Calculated properties

Within rev-vdW-DF2, Sc7BiO4S8 (I4mm) is found to have an electronic DOS in a window of about ±0.4 eV centered on the Fermi energy of 0.170 states/eV per atom and a Bi2OS2–Sc2OS2 mixing energy (P4/nmm endmembers as reference) of 42.48 meV/atom.

Within rMS-RPBEl, a neutral La vacancy (next to 9 Te) in La4SbTe7 (P-4m2) (24-atom cell) (remark: doubtful) is found to have an electronic DOS in a window of about ±0.4 eV centered on the Fermi energy of 0.369 states/eV per atom.

Pt3Au12Ag (P4/mmm) was studied in HISS, where its electronic DOS in a window of about ±0.4 eV centered on the Fermi energy equals 0.228 states/eV per atom.

Zr at the Ta position in TaCo2Cu (P4/mmm) (1 in 8) was studied in r2SCAN+SOC (remark: doubtful: the average over energy may be far from the value at the Fermi level itself, and can even change the other way), where its electronic DOS in a window of about ±0.4 eV centered on the Fermi energy equals 0.408 states/eV per atom.

Within LDA, neutral antisite Te on the Ti sublattice in TiMoS2Te2 (P-6m2) (24-atom cell) is found to have an electronic DOS in a window of about ±0.4 eV centered on the Fermi energy of 0.476 states/eV per atom, a total magnetization of the cell of 0.000 Bohr magnetons and a largest on-site spin moment of 0.000 Bohr magnetons.

Within r2SCAN+SOC, a neutral V vacancy (next to 4 Ta and 4 V) in TaV2Ru (F-43m) (32-atom cell) is found to have an electronic DOS in a window of about ±0.4 eV centered on the Fermi energy of 0.768 states/eV per atom.

A neutral vacant Pt site (site 3 of 3) in Ca2MgPt4Al3 (P-4m2) (40-atom cell) was studied in LDA, where its electronic DOS in a window of about ±0.4 eV centered on the Fermi energy equals 0.451 states/eV per atom.

Ba3Ta2TiO9 (P-3m1) was studied in HISS, where its electronic DOS in a window of about ±0.4 eV centered on the Fermi energy equals 0.206 states/eV per atom.

Within vdW-DF3-opt2, Ba6NO3F2 (C2/m) is found to have an electronic DOS in a window of about ±0.4 eV centered on the Fermi energy of 0.199 states/eV per atom.

quadruple perovskite YFe4Cu3O12 (Im-3) was studied in vdW-DF2, where its electronic DOS in a window of about ±0.4 eV centered on the Fermi energy equals 0.592 states/eV per atom, its spin polarisation in the vicinity of the Fermi level equals -46.38 % and its largest on-site spin moment equals 1.082 Bohr magnetons.

A neutral vacant Ta site in Ta2W2MoRu5 (P2/m) (30-atom cell) was studied in r2SCAN, where its electronic DOS in a window of about ±0.4 eV centered on the Fermi energy equals 0.480 states/eV per atom.

In3Ti2SnO6 (C2/m) was studied in PBEsol, where its electronic DOS in a window of about ±0.4 eV centered on the Fermi energy equals 0.389 states/eV per atom, its spin polarisation in the vicinity of the Fermi level equals 13.02 %, its VRH shear modulus G equals 55.28 GPa, its E_Hill equals 144.9 GPa, its maximum phonon frequency at Γ (simulation cell) equals 572.9 cm⁻¹ and its largest on-site spin moment equals 0.425 Bohr magnetons.

Within PBEsol, Sr3Pt7Au2 (C2/m) (remark: doubtful: it relaxed to a cell whose proportions differ from the given one's by over 8%) is found to have an electronic DOS in a window of about ±0.4 eV centered on the Fermi energy of 0.526 states/eV per atom.

Within r2SCAN, Ca3Ag2Al9 (C2/m) is found to have an electronic DOS in a window of about ±0.4 eV centered on the Fermi energy of 0.237 states/eV per atom.

Within r2SCAN+rVV10, Ga substituting for Au (8-fold site) in Sr3Au9Ag2 (C2/m) (1 in 18) is found to have an electronic DOS in a window of about ±0.4 eV centered on the Fermi energy of 0.301 states/eV per atom.

Ta at the Zr position in HfZr2B6 (P6/mmm) (1 in 12) was studied in TM, where its electronic DOS in a window of about ±0.4 eV centered on the Fermi energy equals 0.119 states/eV per atom.